underdense amorphous InGaZnO4 of density 4.75 g/cm³, H atom (of a hydroxyl; nearest O at 0.972 and 2.34 Å; its O has In at 2.20 Å (which has 4 O), In at 2.25 Å (5 O), In at 2.34 Å (6 O)) at interstitial H (charge +1; as a hydroxyl; nearest metals In at 2.5 Å, In at 2.6 Å, In at 2.7 Å, Zn at 2.9 Å and Ga at 3.2 Å) by DFT (r2SCAN) (remark: such values missed their lab check, which had only other elements; a learned potential made the glass) => ²H quadrupolar coupling constant (C_Q) 0.283 MHz, quadrupole asymmetry parameter η 0.02
gas-phase reaction e + SnHI2 → SnHI + I⁺ + 2e by r2SCAN-D4//ωB97X-D3(BJ) (remark: not checked against measurements) => 0 K thermochemical threshold energy 11.93 eV
zinc monosulfide (space group F-43m), intrinsic stacking fault (ISF) on (111), 3% compressive strain normal to the plane, including the work done against the constant normal stress by HSE06 on r2SCAN geometries => electron potential-energy step across the fault, towards the cation face 0.038 eV
gas-phase dissociative electron attachment e⁻ + Ni(OMe)2 → Ni(OMe) + OCH3⁻ by r2SCAN-D4//ωB97X-D3(BJ) (remark: not checked against measurements) => 0 K thermochemical threshold energy 2.40 eV
PSG with a cation fraction P/(P + Si) of 1/9 (model Si32P4O74), reaction Si-O + HBr → Si-Br + H-O of one molecule with one Si-O bond, molecular precursor state at one 126° Si–O–Si bridge selected for a low transition state, bond to be broken 1.63 Å, 4 O on the attacked Si, 2 Si on the leaving O by r2SCAN+rVV10 (remark: the glass is a bond-switching model) => r(Si_attacked–O_leaving) 1.62 angstrom, Si(attacked)–Br(molecule) distance 3.99 angstrom, separation between the incoming molecule's Br and the transferred H 1.45 angstrom, O(leaving)–H(transferred) distance 4.38 angstrom
Ti segregated at the fcc Cu Σ5 (310)[001] symmetric tilt GB, Cu-site substitution, solute areal density 2.47 nm⁻² by PBEsol + Landauer transport (remark: the same calculation in r2SCAN missed its lab check on pure metals' clean boundaries; may not be converged) => additional specific resistance due to the solute 0.319 fΩ m², areal resistance 0.470 fΩ m², mean electron reflectivity 35.0 %, area-normalised Landauer conductance, G/A 0.7461 ×10¹⁵ S/m²
EtOH adsorbed on Si0.5Ge0.5(100), with OH on each dimer's Si and H on its Ge, on alternate sides of the row, associative (non-dissociative) adsorption at 0.82 nm⁻² by RPBE-D3//r2SCAN+rVV10 (remark: not checked against measurements; one random arrangement of the alloy) => adsorption energy (negative if bound) -0.65 eV
bare (10-10) face of AlN, surface N atom (bonded to 4 Al; 0.1 Å below the adsorbate-free surface's top heavy atom) beside reacted SF6 (split into F3S (on N) and 3 × F (on Al)), areal coverage of 1.08 per square nanometer by PBEsol ΔSCF on r2SCAN+rVV10 geometries (remark: its lab check passed, but had no case like this; other products may be lower) => N 1s BE (vs. E_vac of the adsorbate-free surface, one-point calibration to experiment) 401.16 eV, N 1s relative binding energy (substrate line set to zero) -0.20 eV
aniline adsorbed on fluorinated wurtzite ZnO(10-10), with 11.9 F per nm², associative (non-dissociative) adsorption at 0.75 nm⁻² by r2SCAN+rVV10 (remark: the surface is metastable, as it has a lower form; a bond of the surface opens) => shortest bond from adsorbate N to surface Zn 2.03 angstrom, shortest N-H···F hydrogen bond length, from adsorbate H to acceptor F 2.02 angstrom, largest change in carbon-nitrogen bond length on adsorption 0.060 angstrom, largest change in nitrogen-hydrogen bond length on adsorption 0.016 angstrom, largest change in C-C bond length on adsorption -0.012 angstrom
bare W(110), reaction [CH2O]* + HfCp2Me2 → Me* + [CH2O]Hf(C5H5)2Me* (HfCp2Me2 = bis(cyclopentadienyl)dimethylhafnium) at a full inhibitor layer of trimethoxy(propyl)silane (bound by Si(nPr)(OMe)3 → SiC5H13O2* + CH2O* + ½ H2; 2.0 per nm²), 1.48 nm² cell, gas at 10 Pa by transition-state theory on rev-vdW-DF2//r2SCAN+rVV10 (remark: not checked against measurements; an unconfirmed saddle; with estimated vibrations) => log10 k_fwd (k_fwd in s⁻¹, adsorbed reactant) at 250 °C -3.3
an O vacancy in a stack of amorphous Al2O3 between TaN(001) electrodes with 4.8 more O per nm², 9.5 Å from the electrode's outer plane at interface 1, in the amorphous Al2O3, at a site bonded to 2 Al, 8.0×10¹³ per cm² by hybrid DFT (HSE06) (remark: one site in one model) => charge state at the electrode Fermi level 0.00 e, shortest distance between Al atoms across the vacancy 2.69 angstrom
a C dangling bond (backed by three Si) near the interface of SiO2 on the polar faces of 4H-SiC (model 3), 0.9 Å into the 4H-SiC from interface 2, the C face, (000-1), of 4H-SiC against SiO2 by HISS (remark: one site in one model; one charge is only metastable; the same calculation in HSE06 failed its lab check) => defect level (+1/0) above E_V of 4H-SiC -0.19 eV
gaseous PtO2, name: platinum dioxide by ωB97M-V//ωB97X-D3(BJ) => change in anion energy upon geometry optimization from the neutral structure -0.22 eV
polar orthorhombic (Pca21) HfO2 with Ce on 6.25% of the cation sites, (111) film at 0% biaxial strain, one quasi-random Hf30Ce2O64 cell, single domain, axis 1 the long one and 3 along the polarization as counted from fluorite by DFT (r2SCAN) (remark: not checked against measurements) => C11 370 GPa, C22 406 GPa, C33 400 GPa, C23 135 GPa, C13 111 GPa, C12 145 GPa
gas-phase reaction SiH2Me2 + NH3 → SiHMe2(NH2) + H2 by PBE0-D3(BJ) => magnitude of the imaginary frequency at the transition state 1241 cm⁻¹, interatomic distance between nitrogen and hydrogen in the transition state, for the bond that breaks 1.181 angstrom, interatomic distance between silicon and hydrogen in the transition state, for the bond that breaks 1.927 angstrom, r_TS(H-H, forming) 1.178 angstrom, transition-state Si-N bond length (bond being formed) 1.893 angstrom
non-crystalline In–Ga–Zn oxide with [In]:[Ga]:[Zn] = 1:2:1, O atom (bonded to 2 Ga and 1 Zn; 3.83 Å from the defect) at interstitial H (charge +1; as a hydroxyl; nearest metals Ga at 2.3 Å, Zn at 2.4 Å, Ga at 2.5 Å, Zn at 2.7 Å and Ga at 2.9 Å) by DFT (r2SCAN) (remark: such values missed their lab check; a learned potential made the glass; the sign means little, as η is near 1) => NQCC C_Q for ¹⁷O 2.46 MHz, quadrupole asymmetry parameter η 0.91